Calculations on As substituting for Si at the Σ19 (331)[1-10] symmetric tilt grain boundary in diamond-cubic Si (substituting for Si 3.8 Å from the boundary plane, charge +1, one solute atom per 0.97 nm²) with r²SCAN (remark: not checked against measurements; no finite-size charge correction) yield a segregation energy from a substitutional site in bulk Si (negative if bound) of -0.06 eV.